Calculated properties

an isolated pair of neutral F and Ga atoms, lowest electronic state found, the interaction energy over the bare nuclei's repulsion / scalar-relativistic r2SCAN (remark: not checked against measurements) / screening function (1 Å apart): 0.00876 / screening function (1.1 Å apart): 0.00476 / screening function (1.2 Å apart): 0.00204 / screening function (1.3 Å apart): 0.000228 / screening function (1.4 Å apart): -0.000966 / screening function (1.5 Å apart): -0.00174
an isolated pair of neutral Br and Y atoms, lowest electronic state found, the interaction energy over the bare nuclei's repulsion / scalar-relativistic r2SCAN (remark: not checked against measurements) / screening function (0.3 Å apart): 0.132 / screening function (0.35 Å apart): 0.104 / screening function (0.4 Å apart): 0.0823 / screening function (0.45 Å apart): 0.0668 / screening function (0.5 Å apart): 0.0552 / screening function (0.6 Å apart): 0.0354
single gas-phase pair of neutral Sn and Xe atoms, lowest-lying state found, rV(r)/(Z_1Z_2) in atomic units / scalar-relativistic r2SCAN (remark: not checked against measurements) / screening function (0.8 Å apart): 0.0159 / screening function (0.9 Å apart): 0.0115 / screening function (1 Å apart): 0.00816 / screening function (1.1 Å apart): 0.00587 / screening function (1.2 Å apart): 0.00430 / screening function (1.3 Å apart): 0.00320
single gas-phase pair of neutral O and Ga atoms, lowest-lying state found, rV(r)/(Z_1Z_2) in atomic units / scalar-relativistic r2SCAN (remark: not checked against measurements) / screening function (0.125 Å apart): 0.411 / screening function (0.15 Å apart): 0.354 / screening function (0.2 Å apart): 0.268 / screening function (0.25 Å apart): 0.211 / screening function (0.3 Å apart): 0.171 / screening function (0.35 Å apart): 0.136
single gas-phase pair of neutral Cu and Mo atoms, lowest-lying state found, rV(r)/(Z_1Z_2) in atomic units / scalar-relativistic r2SCAN (remark: not checked against measurements) / screening function (0.3 Å apart): 0.134 / screening function (0.35 Å apart): 0.105 / screening function (0.4 Å apart): 0.0832 / screening function (0.45 Å apart): 0.0667 / screening function (0.5 Å apart): 0.0544 / screening function (0.6 Å apart): 0.0353
an isolated pair of neutral Fe and I atoms, lowest electronic state found, the interaction energy over the bare nuclei's repulsion / scalar-relativistic r2SCAN (remark: not checked against measurements) / screening function (2.2 Å apart): -0.000284
an isolated pair of neutral Hf and Au atoms, lowest electronic state found, the interaction energy over the bare nuclei's repulsion / scalar-relativistic r2SCAN (remark: not checked against measurements; lacks spin-orbit coupling, which matters here) / screening function (1.1 Å apart): 0.00246 / screening function (1.2 Å apart): 0.00168 / screening function (1.3 Å apart): 0.00114 / screening function (1.4 Å apart): 0.000771 / screening function (1.5 Å apart): 0.000512 / screening function (1.6 Å apart): 0.000331
single gas-phase pair of neutral Ne and Ti atoms, lowest-lying state found, rV(r)/(Z_1Z_2) in atomic units / scalar-relativistic r2SCAN (remark: not checked against measurements; r2SCAN's free Ti atom has a configuration that isn't the lowest in CCSD(T)) / screening function (2.2 Å apart): 0.000194 / screening function (2.4 Å apart): 0.000103 / screening function (2.6 Å apart): 5.61e-05 / screening function (2.8 Å apart): 2.92e-05
single gas-phase pair of neutral Ne and Hf atoms, lowest-lying state found, rV(r)/(Z_1Z_2) in atomic units / scalar-relativistic r2SCAN (remark: not checked against measurements) / screening function (0.25 Å apart): 0.166 / screening function (0.3 Å apart): 0.128 / screening function (0.35 Å apart): 0.0993 / screening function (0.4 Å apart): 0.0780 / screening function (0.45 Å apart): 0.0624 / screening function (0.5 Å apart): 0.0504
single gas-phase pair of neutral H and Kr atoms, lowest-lying state found, rV(r)/(Z_1Z_2) in atomic units / scalar-relativistic r2SCAN (remark: not checked against measurements) / screening function (0.6 Å apart): 0.0672 / screening function (0.7 Å apart): 0.0480 / screening function (0.8 Å apart): 0.0343 / screening function (0.9 Å apart): 0.0250 / screening function (1 Å apart): 0.0186 / screening function (1.1 Å apart): 0.0142
single gas-phase pair of neutral Sn and Tl atoms, lowest-lying state found, rV(r)/(Z_1Z_2) in atomic units / scalar-relativistic r2SCAN (remark: not checked against measurements; lacks spin-orbit coupling, which matters here) / screening function (2 Å apart): 0.000122 / screening function (2.2 Å apart): 1.61e-05 / screening function (2.4 Å apart): -4.86e-05 / screening function (2.6 Å apart): -8.34e-05
an isolated pair of neutral Mo and I atoms, lowest electronic state found, the interaction energy over the bare nuclei's repulsion / scalar-relativistic r2SCAN (remark: not checked against measurements) / screening function (1.4 Å apart): 0.00243 / screening function (1.5 Å apart): 0.00172 / screening function (1.6 Å apart): 0.00120 / screening function (1.8 Å apart): 0.000509 / screening function (2 Å apart): 0.000125 / screening function (2.2 Å apart): -8.14e-05
single gas-phase pair of neutral Ca and Fe atoms, lowest-lying state found, rV(r)/(Z_1Z_2) in atomic units / scalar-relativistic r2SCAN (remark: not checked against measurements) / screening function (1.8 Å apart): 0.000108 / screening function (2 Å apart): -2.03e-05 / screening function (2.2 Å apart): -0.000151
single gas-phase pair of neutral Li and I atoms, lowest-lying state found, rV(r)/(Z_1Z_2) in atomic units / scalar-relativistic r2SCAN (remark: not checked against measurements) / screening function (0.35 Å apart): 0.142 / screening function (0.4 Å apart): 0.117 / screening function (0.45 Å apart): 0.0987 / screening function (0.5 Å apart): 0.0838 / screening function (0.6 Å apart): 0.0603 / screening function (0.7 Å apart): 0.0430
single gas-phase pair of neutral Na and In atoms, lowest-lying state found, rV(r)/(Z_1Z_2) in atomic units / scalar-relativistic r2SCAN (remark: not checked against measurements) / screening function (1.8 Å apart): 0.000993 / screening function (2 Å apart): 0.000543 / screening function (2.2 Å apart): 0.000223 / screening function (2.4 Å apart): 1.22e-05 / screening function (2.6 Å apart): -0.000122
single gas-phase pair of neutral Ba and La atoms, lowest-lying state found, rV(r)/(Z_1Z_2) in atomic units / scalar-relativistic r2SCAN (remark: not checked against measurements) / screening function (0.8 Å apart): 0.0138 / screening function (0.9 Å apart): 0.00995 / screening function (1 Å apart): 0.00736 / screening function (1.1 Å apart): 0.00560
single gas-phase pair of neutral In and Ta atoms, lowest-lying state found, rV(r)/(Z_1Z_2) in atomic units / scalar-relativistic r2SCAN (remark: not checked against measurements; lacks spin-orbit coupling, which matters here) / screening function (1.8 Å apart): 0.000321 / screening function (2 Å apart): 0.000127 / screening function (2.2 Å apart): 8.62e-06 / screening function (2.4 Å apart): -5.39e-05 / screening function (2.6 Å apart): -8.74e-05
single gas-phase pair of neutral Mo and Pd atoms, lowest-lying state found, rV(r)/(Z_1Z_2) in atomic units / scalar-relativistic r2SCAN (remark: not checked against measurements) / screening function (2.2 Å apart): -0.000114
an isolated pair of neutral Ru and Bi atoms, lowest electronic state found, the interaction energy over the bare nuclei's repulsion / scalar-relativistic r2SCAN (remark: not checked against measurements) / screening function (0.9 Å apart): 0.00838 / screening function (1 Å apart): 0.00593 / screening function (1.1 Å apart): 0.00425
single gas-phase pair of neutral Be and Na atoms, lowest-lying state found, rV(r)/(Z_1Z_2) in atomic units / scalar-relativistic r2SCAN (remark: not checked against measurements) / screening function (2 Å apart): 0.00283 / screening function (2.2 Å apart): 0.000689 / screening function (2.4 Å apart): -0.000720 / screening function (2.6 Å apart): -0.00156
single gas-phase pair of neutral Sn and Os atoms, lowest-lying state found, rV(r)/(Z_1Z_2) in atomic units / scalar-relativistic r2SCAN (remark: not checked against measurements; lacks spin-orbit coupling, which matters here) / screening function (1.1 Å apart): 0.00379 / screening function (1.2 Å apart): 0.00267 / screening function (1.3 Å apart): 0.00187 / screening function (1.4 Å apart): 0.00130 / screening function (1.5 Å apart): 0.000901 / screening function (1.6 Å apart): 0.000593
single gas-phase pair of neutral Cr and Hf atoms, lowest-lying state found, rV(r)/(Z_1Z_2) in atomic units / scalar-relativistic r2SCAN (remark: not checked against measurements; lacks spin-orbit coupling, which matters here) / screening function (1 Å apart): 0.00480 / screening function (1.1 Å apart): 0.00312 / screening function (1.2 Å apart): 0.00201 / screening function (1.3 Å apart): 0.00126 / screening function (1.4 Å apart): 0.000765 / screening function (1.5 Å apart): 0.000424
single gas-phase pair of neutral O and Mn atoms, lowest-lying state found, rV(r)/(Z_1Z_2) in atomic units / scalar-relativistic r2SCAN (remark: not checked against measurements) / screening function (0.4 Å apart): 0.116 / screening function (0.45 Å apart): 0.0933 / screening function (0.5 Å apart): 0.0735 / screening function (0.6 Å apart): 0.0448 / screening function (0.7 Å apart): 0.0276 / screening function (0.8 Å apart): 0.0174
single gas-phase pair of neutral Cd and Bi atoms, lowest-lying state found, rV(r)/(Z_1Z_2) in atomic units / scalar-relativistic r2SCAN (remark: not checked against measurements; lacks spin-orbit coupling, which matters here) / screening function (2 Å apart): 0.000172 / screening function (2.2 Å apart): 7.54e-05 / screening function (2.4 Å apart): 3.14e-05 / screening function (2.6 Å apart): 3.17e-06 / screening function (2.8 Å apart): -1.07e-05